First-principles data

[PET-OMAD-S+D3(BJ) (machine-learned potential)] InGaSSe (space group P3m1, No. 156), +1.5% biaxial strain in the (0001) plane, other dimensions held: energy relative to the unstrained structure = 3.736 meV atom⁻¹, average in-plane stress (tensile positive) = 1.652 GPa